[PET-MAD-S 1.6 (machine-learned potential)] Ba3Sn2GeF18 (R32): wavenumber of the lowest-lying optical phonon at the Brillouin zone centre (negative if imaginary) = -53.82 cm-1
[HSE06] tetragonal YLuBi2 (No. 123), on the lattice of YUBi2: wavenumber of the lowest-lying optical phonon at the Brillouin zone centre (negative if imaginary) = 42.62 cm-1
[PET-OMat-S (machine-learned potential)] tetragonal WSn2O6 (No. 136): wavenumber of the lowest-lying optical phonon at the Brillouin zone centre (negative if imaginary) = 94.36 cm-1
[r2SCAN] Hf4Fe3Pt (P4/mmm): wavenumber of the lowest-lying optical phonon at the Brillouin zone centre (negative if imaginary) = 42.76 cm-1
[rVV10] triclinic C10H8Br2Cl2N2Pd (No. 2): wavenumber of the lowest-lying optical phonon at the Brillouin zone centre (negative if imaginary) = 42.43 cm-1
[PET-OMAD-S (machine-learned potential)] tetragonal ordered W0.5Mo0.5O3 (No. 123): wavenumber of the lowest-lying optical phonon at the Brillouin zone centre (negative if imaginary) = -289.8 cm-1
[LDA] cubic TiCoP (No. 216): wavenumber of the lowest-lying optical phonon at the Brillouin zone centre (negative if imaginary) = 324.9 cm-1
[PET-MAD-S 1.6 (machine-learned potential)] YZnIn (P-62m): wavenumber of the lowest-lying optical phonon at the Brillouin zone centre (negative if imaginary) = 67.98 cm-1